DFT results

formula, symmetry, case, functional, remark, result
barium cuprate, #63, "(010) facet, terminated by Ba over 2 O", r2SCAN, -, outer atoms move out from slab middle (Ba) -0.16 Å
NbV3O10, P-4m2, "(102) surface, ending in O over O (out of VO3), half a plane of O, NbO2 (out of NbO3), V (out of VO) and O and, on the other side, ending in O (out of VO) over O (out of NbO3), half a plane of O, VO2 (out of VO3), V and VO", r2SCAN+rVV10, -, mean surface energy 0.33 J/m²; mean tensile surface stress averaged over directions 0.8 N/m
Ag2HgGeTe2S2, C2, "(100) surface, ending in Ag over Te, from the bulk band edges", r2SCAN+rVV10, -, electron affinity 4.6 eV
ZnGa4As4S, R3m, self-trapped hole, r2SCAN, no self-trapped carrier was found, trapping energy 0.00 eV
SrMnO3, Pm-3m, "(110) surface, ending in half a plane of O over SrMnO", r2SCAN+U, -, surface energy 1.4 J/m2
Ga2TeSe4, #87, "arsenic-on-selenium substitution, in the growth environment that most promotes this defect", r2SCAN+rVV10 with HSE06 band edges, -, formation energy with Fermi level in mid gap 0.93 eV
ordered Mg0.25Cd0.25Zn0.5Se, #121, aluminum-on-magnesium substitution, HSE06, -, transition level above valence band (+1/0) 2.40 eV; transition level below conduction band (+1/0) 0.03 eV
MgZn3O4, Pmn21, "Tm on Zn's site, site 4b at 0.25 0.33 0.5, in the growth that favours it most", r2SCAN with HSE06 band edges, -, formation energy with Fermi level at valence band top (charge +1) -1.69 eV; formation energy with Fermi level at valence band top (charge 0) 1.45 eV
silver aluminium selenide, #166, "(01-15) facet, terminated by a half-occupied layer of Ag over Se, from the bulk band edges", HSE06, -, electron affinity 4.4 eV
yttrium platinum borocarbide, #139, -, r2SCAN, -, states at Fermi level with spin-orbit coupling 0.37 per eV per atom; cohesive energy with spin-orbit coupling 6.42 eV/atom
LiInNb3Cl9, P-1, "(001) surface, ending in Cl over In and Cl", r2SCAN, -, surface energy 0.1 J/m2
Ge0.929Si0.071O2, #136, randomly mixed alloy, HSE06, -, calculated band gap with spin-orbit coupling 3.92 eV; calculated gap bowing 1.55 eV
alpha-quartz silicon dioxide, -, carbon-copper pair (C_Si–Cu_i), HSE06, the host may rearrange around C_Si–Cu_i(-1); C_Si–Cu_i can rearrange into a lower defect, transition level above valence band (0/-1) 5.20 eV; transition level below conduction band (0/-1) 2.59 eV
yttrium fluoroselenide, #11, "fluorine on the selenium site, on the 2e position, fractional coordinates 0.16, 0.25, 0.99", r2SCAN with HSE06 band edges, -, transition level above valence band (+1/0) 2.98 eV; transition level below conduction band (+1/0) 0.07 eV
FeNbF6, #2, -, r2SCAN+U, -, energy of formation -3.0 eV/atom
Mg2AsN3, Cmc21, N on As's site, r2SCAN with HSE06 band edges, -, zero phonon line (electron capture at charge +1) 2.59 eV; relaxation energy (electron capture at charge +1) 0.71 eV; mean phonon energy (electron capture at charge +1) 73 meV; classical barrier to nonradiative capture (electron capture at charge +1) 1.25 eV; emission peak if radiative (electron capture at charge +1) 1.88 eV; emission width at 300 K (electron capture at charge +1) 0.57 eV